Computed values

According to DFT-r2SCAN, the (001) surface of InCl3 (space group C2/m) has an ionisation energy of 8.50 eV.